Calculated properties

the reaction cyclo[C(CC)CHCHCHCHCH]* → cyclo[C(CC)CCHCHCHCH]* + H* on Ru(10-15) / rev-vdW-DF2 (remark: not checked against measurements) / ΔE<sub>r</sub> (each adsorbed species calculated separately): 0.04 eV
aqueous half-reaction [NiF3(H2O)3] + e⁻ ⇌ [NiF3(H2O)3]⁻ / ωB97M-V/C-PCM//B3LYP-D4 with no outer waters and a literature proton hydration energy (remark: the same calculation in ωB97M-V/SMD missed its lab check) / standard-state reduction potential referenced to SHE: 2.08 V
the gas-phase ion-pair formation e⁻ + CH2Br → CHBr⁺ + H⁻ + e⁻ / B2GP-PLYP-D3(BJ)//ωB97X-D3(BJ) (remark: not checked against measurements) / 0 K thermochemical threshold energy: 12.73 eV
La<sub>2</sub>Ir<sub>7</sub> (space group R-3m), geometry optimized at the r²SCAN level / LAK / resistivity–mean free path product for transport along a, constant-λ approximation: 14.6 ×10⁻¹⁶ Ω m² / resistivity–mean free path product for transport along c, constant-λ approximation: 20.9 ×10⁻¹⁶ Ω m² / ρ<sub>0λ</sub> from the directionally averaged conductivity in the constant-mean-free-path approximation: 16.3 ×10⁻¹⁶ Ω m²
gaseous Al(vinyl)Cl, name: chloro(vinyl)aluminium / PBE0-D3(BJ)//ωB97X-D3(BJ) (remark: not checked against measurements) / ionisation energy (vertical): 7.91 eV / adiabatic ionization energy: 7.05 eV / electron affinity (vertical): 1.06 eV / adiabatic electron affinity (AEA): 1.56 eV / anion VDE: 1.95 eV
cyclo-C(C)CCHCHCHCH adsorbed on Mo(110) / RPBE//rev-vdW-DF2 (remark: the same calculation in rev-vdW-DF2 missed its lab check) / energy of formation from CH<sub>4</sub>(g) and H<sub>2</sub>(g): 8.44 eV
amorphous SiO2 on amorphous InGaZnO4 (model 2), O vacancy with added 2 F (charge 0; 2.0 Å into the amorphous InGaZnO4 from the interface; nearest its centre are F at 1.0 Å, F at 1.6 Å and In at 1.9 Å) in a stack / PBEsol on HSE06 geometries (remark: atoms' shifts narrowly missed their lab check; one small model of the interface) / defect-induced initial-state Ga 2p core-level shift for one atom 2.9 Å from the defect center: -0.30 eV / defect-induced O 1s BE shift without final-state effects (one atom 2.9 Å from the defect center, lower signed value of the 2 site types there): -0.35 eV / initial-state O 1s core-level shift (CLS) in binding energy due to the defect for a single atom at 2.9 Å from its centre (higher in value of 2 inequivalent sites there): -0.08 eV / defect-induced initial-state Ga 2p core-level shift for one atom 3.0 Å from the defect center: 0.03 eV / defect-induced O 1s BE shift without final-state effects (one atom 3.2 Å from the defect center, lower signed value of the 2 site types there): -0.13 eV / initial-state O 1s core-level shift (CLS) in binding energy due to the defect for a single atom at 3.2 Å from its centre (higher in value of 2 inequivalent sites there): 0.47 eV
wurtzite Al<sub>0.83</sub>Sc<sub>0.17</sub>N with 50% Ga on the cation sublattice, stress-free, Ga<sub>24</sub>Al<sub>16</sub>Sc<sub>8</sub>N<sub>48</sub> SQS supercell, one configuration, monodomain / r2SCAN (remark: not checked against measurements) / stiffness coefficient C11: 329 GPa / stiffness coefficient C12: 138 GPa / stiffness coefficient C13: 115 GPa / stiffness coefficient C33: 309 GPa / stiffness coefficient C44: 93 GPa
splitting of adsorbed RhCl into rhodium and chlorine adatoms on the (211) face of rhodium already covered with 23.4 silicon atoms per square nanometer, lateral cell area: 1.07 nm² / optB88-vdW//rev-vdW-DF2 (remark: the same calculation in rev-vdW-DF2 missed its lab check on clean surfaces' barriers; the layer has a lower arrangement that the search missed; the surface itself rearranges; the layer rearranges into a lower form than its reference; only an estimate, as no saddle converged; a reactant or product has no intact minimum; the top lies below the separated reactants or products) / TS energy shift, covered minus clean surface, gas-referenced: -2.10 eV
monoclinic HfO<sub>2</sub>(-111) hydroxylated to 2.3 bridged and 2.3 terminal OH groups/nm², surface Hf atom (bonded to 7 O; 1.8 Å below the adsorbate-free surface's top heavy atom) beside reacted HCOOH (split into CHO2 (on Hf) and H (on O)), at a coverage of 0.76/nm² / r2SCAN ΔSCF on r2SCAN+rVV10 geometries (remark: its lab check passed, but had no case like this; other products may be lower; less sure for a transition metal in a compound) / Hf 4f7/2 chemical shift referenced to the substrate's own Hf 4f7/2 line: 0.19 eV / initial-state contribution to the substrate-referenced hafnium 4f7/2 binding-energy shift: 0.08 eV / core-hole screening contribution to the Hf 4f7/2 BE shift relative to the substrate signal: 0.11 eV
rock salt Ga0.75Sc0.25N with In on 16.7% of the cation sites, stress-free, one quasi-random Ga28Sc12In8N48 cell / r2SCAN+rVV10 / mean Ga charge state from Bader partitioning, positive for electron loss: 1.70 e / mean Sc charge state from Bader partitioning, positive for electron loss: 1.93 e / mean In charge state from Bader partitioning, positive for electron loss: 1.68 e / mean N charge state from Bader partitioning, positive for electron loss: -1.75 e
gaseous Hf(OMe)3, name: trimethoxohafnium / B2GP-PLYP-D3(BJ)//ωB97X-D3(BJ) (remark: not checked against measurements) / ionisation energy (vertical): 6.17 eV / adiabatic ionization energy: 5.90 eV / electron affinity (vertical): 0.33 eV / adiabatic electron affinity (AEA): 0.37 eV / anion VDE: 0.40 eV
perovskite KNbO3, stress-free, space group R3m, pseudocubic axes a ≤ b ≤ c / LDA (remark: this method missed its lab check; one mode may be slightly unstable) / lattice parameter a: 3.964 Å / b: 3.964 Å / lattice parameter c: 3.965 Å / V<sub>cell</sub>/Z: 62.29 Å3
MgO (space group Fm-3m), B atom occupying a Mg lattice site (B<sub>Mg</sub>), charge state +1, off-center B, free-carrier scattering neglected, defect concentration 1×10²⁰ cm⁻³ / PBEsol (partly with r2SCAN force constants) + T-matrix and Boltzmann transport (remark: the same calculation in r2SCAN missed its lab check on dopants that give free carriers; the defect's scattering is probably a little low) / relative decrease in lattice thermal conductivity κ<sub>L</sub> at room temperature: 25 % / additional thermal resistivity at room temperature: 6.3 m K/kW
bond cleavage in gaseous Si<sub>3</sub>Cl<sub>8</sub>⁻ yielding SiCl<sub>3</sub>SiCl<sub>2</sub>SiCl<sub>2</sub>⁻ and a neutral Cl atom, parent molecule: octachlorotrisilane / ωB97M-V//ωB97X-D3(BJ) (remark: not checked against measurements) / energy of dissociation at 0 K: 2.82 eV
non-crystalline In–Ga–Zn oxide with [In]:[Ga]:[Zn] = 1:3:2, O atom (of a hydroxyl; neighbours Ga at 1.90 Å (which has 4 O), Ga at 1.96 Å (4 O); H at 0.995 Å; 0.99 Å from the defect) at an O vacancy holding two H (charge +2; as one H on metal and a hydroxyl; the missing O was bonded to 2 In and 1 Ga; nearest metals Ga at 1.9 Å, In at 2.1 Å, In at 2.2 Å, Ga at 3.2 Å and Ga at 3.2 Å) / LAK ΔSCF on r2SCAN geometries (remark: a learned potential made the glass; without the cell's charged background, about 0.2 eV higher per unit of positive charge) / O 1s BE shift vs. mean O BE of the defect-free film: 1.60 eV